Simulation summary

1. Na2SmYTe4 (space group P2/m, no. 10): r2SCAN+rVV10 effective mass of electrons 0.47 mₑ